{"compound": "wet-etch scission of the Si-O bond in the silicon oxynitride cluster Si(NH2)3-OSiH3 by 2 × HF", "system": "3 additional explicit water molecules, 1 M preassociated etchant, associative pathway", "method": "LC-ωPBE-D3(BJ)/SMD//B3LYP-D4", "remark": "this method missed its lab check", "Int3 adduct free energy vs. free reactants (25 °C) [kJ mol⁻¹]": -111.3, "Gibbs free energy change at 25 °C on going from the separated reactants to transition state 4 (breaking of the Si-O bond) [kJ mol⁻¹]": -32.4, "relative free energy of the product complex (PC) at 25 °C, with the sum of the isolated reactants set to zero [kJ mol⁻¹]": -88.6}
{"compound": "zinc-blende GaAs", "space_group": "F-43m", "system": "Zn on Ga's site next to a vacancy of Ga, net spin 0 μB at charge -2 and 1 μB at charge -3", "method": "HISS", "remark": "the same atoms are lower as another defect; the spin is unsure; a lower electronic state was found; the pair isn't bound at some charges; such values missed their lab check", "E(q = -2, R_eq of q = -3) − E(q = -2, R_eq of q = -2) [eV]": 0.31, "E(q = -3, R_eq of q = -2) − E(q = -3, R_eq of q = -3) [eV]": 1.10}